## CaMgS2O8 (space group P-3m1)
HSE results
computed Eg^dir: 7.840 eV